Calculated properties

At the r²SCAN level, IrGaSe₃ [Pnma, no. 62] shows a theoretical least direct gap with spin-orbit coupling of 1.55 eV.
At the r2SCAN+rVV10 level, PuCdRbTe₃ [Cmcm, no. 63] shows an energy above hull of 0.0 meV/atom, a cohesive energy of 3.39 eV/atom, a density of 6.33 g/cm³ and a formation energy with spin-orbit coupling of -1.136 eV/atom.
According to r²SCAN, Ni2RhZnN [P4/mmm] has an absorption of a small sphere in water (400 to 700 nm) of 21 μm²/μm³ and an absorption of a small sphere in water (700 to 1350 nm) of 7.7 μm²/μm³.
According to r²SCAN, BiSn₃Sc₂ [I4₁/amd, no. 141] has a wavelength (dip in reflectance) of 510 nm and a reflectance (dip in reflectance) of 54 %.
At the r2SCAN+rVV10 level, PtTl₂I₅ [Fmmm, no. 69] shows a unscreened plasma energy of free electrons of 2.27 eV, a least unscreened plasma energy over polarisations of 0.06 eV, a lowest plasmon of 1.44 eV, an interband onset of 1.34 eV, a width of clear window above plasmon of 0.00 eV and a sunlight absorbed by an opaque piece of 72 %.
At the r2SCAN+U level, FeBiLaCaO₆ [Pc, no. 7] shows a mean Bader basin volume (Ca) of 12.1 Å³, a mean Bader basin volume (La) of 18.0 Å³, a mean Bader basin volume (Bi) of 14.7 Å³, a mean Bader basin volume (Fe) of 7.6 Å³ and a mean Bader basin volume (O) of 13.6 Å³.
According to r²SCAN, Ag₂IrLa₈ [C2/m, no. 12] has a field gradient Vzz (Ag) of 8.86 ×10²¹ V/m² and a field gradient's asymmetry (Ag) of 0.47.
According to r2SCAN+rVV10, Pu₂OBr₃ [C2/m, no. 12] has a theoretical band gap of 0.32 eV.
At the r²SCAN level, Rh₃Mg₂O₈ [C2/m, no. 12] shows an elastic constant (C11) of 163 GPa, an elastic constant (C12) of 78.0 GPa, an elastic constant (C13) of 115 GPa, an elastic constant (C22) of 269 GPa, an elastic constant (C23) of 99.9 GPa and an elastic constant (C33) of 234 GPa.
At the r²SCAN level, Sc3Ag4 [I4/mmm] shows a nearest neighbours (Sc–Ag) of 2.89 Å.
According to r2SCAN+U, Co3Mn2Cr3O16 [Cm] has a net moment of 0.62 μB/atom.
According to r²SCAN, Mn₂UGe₂ [I4/mmm, no. 139] has an electrons per atom (filled shells, U 6d) of 2.7, a band centre from the Fermi level (filled shells, U 6d) of -3.01 eV, an electrons per atom (filled shells, U 5f) of 3.0, a band centre from the Fermi level (filled shells, U 5f) of -0.55 eV, an electrons per atom (filled shells, Mn 3d) of 5.6 and a band centre from the Fermi level (filled shells, Mn 3d) of -3.02 eV.
According to r²SCAN, AgSb₂As [P4mm, no. 99] has an absorption of a small sphere in water (400 to 700 nm) of 8.2 μm²/μm³ and an absorption of a small sphere in water (700 to 1350 nm) of 2.0 μm²/μm³.
At the r²SCAN level, CuSe [F-43m] shows a nearest neighbours (Cu–Se) of 2.36 Å.
According to r²SCAN, Rh₃MgC [Pm-3m, no. 221] has an energy of formation of -0.27 eV/atom.
According to r²SCAN, Y3Pt2Ge4 [C2/m] has an electrons per atom (filled shells, Y 4d) of 2.0, a band centre from the Fermi level (filled shells, Y 4d) of -2.64 eV, an electrons per atom (filled shells, Pt 5d) of 9.0, a band centre from the Fermi level (filled shells, Pt 5d) of -3.77 eV, an electrons per atom (filled shells, Ge 4s) of 1.3 and a band centre from the Fermi level (filled shells, Ge 4s) of -9.12 eV.
According to r²SCAN, ZrMnGa [Imma] has a colour CIELAB (L*) of 75, a colour CIELAB (a*) of 1, a colour CIELAB (b*) of 4 and a colour CIELAB (C*) of 4.
According to r²SCAN, AuPd₄Co [Pmmm, no. 47] has a states at the Fermi level per eV per atom of its element (Co 3d) of 0.86, a states at the Fermi level per eV per atom of its element (Pd 4d) of 0.58 and a states at the Fermi level per eV per atom of its element (Au 5d) of 0.22.
According to r²SCAN, Ag₃SiS₄ [I-42m, no. 121] has a mean Bader charge (Ag) of 0.49 e, a mean Bader charge (Si) of 2.68 e and a mean Bader charge (S) of -1.04 e.
According to r²SCAN, AuIrTi₂ [P4/mmm, no. 123] has a sizes of spin moments (with spin-orbit coupling, Ti) of 0.53 μB.
According to r²SCAN, Hf3VMn8 [P3m1] has an elastic constant (C11) of 219 GPa, an elastic constant (C12) of 25.9 GPa, an elastic constant (C13) of 20.3 GPa, an elastic constant (C33) of 221 GPa, an elastic constant (C44) of 83.2 GPa and an elastic constant (C14) of -2.0 GPa.
At the r2SCAN+rVV10 level, C₄H₇I₂NS₂ [Cc, no. 9] shows an electrons per atom (filled shells, C 2p) of 2.8, a band centre from the valence band top (filled shells, C 2p) of -5.53 eV, an electrons per atom (filled shells, H 1s) of 0.7, a band centre from the valence band top (filled shells, H 1s) of -5.55 eV, an electrons per atom (filled shells, N 2p) of 3.0 and a band centre from the valence band top (filled shells, N 2p) of -5.50 eV.
According to r²SCAN, AlU [Pmma, no. 51] has an electrons per atom (filled shells, U 6d) of 2.8, a band centre from the Fermi level (filled shells, U 6d) of -3.02 eV, an electrons per atom (filled shells, U 5f) of 3.2, a band centre from the Fermi level (filled shells, U 5f) of -1.11 eV, an electrons per atom (filled shells, Al 3p) of 1.8 and a band centre from the Fermi level (filled shells, Al 3p) of -3.06 eV.
According to r²SCAN, Ga₂Ni₉Te [P4/mmm, no. 123] has a resistivity times mean free path along worst axis of 55.6 ×10⁻¹⁶ Ω m² and a spin polarisation of current of 59 %.